Calculated properties

PBE+D3(BJ) predicts that Pt2SSe3 in P3m1 has a volume of 19 Å³ per atom.

GGA-PBEsol gives ordered Sn$_{0.375}$Si$_{0.625}$ in P1 a volume of 25 Å³ per atom.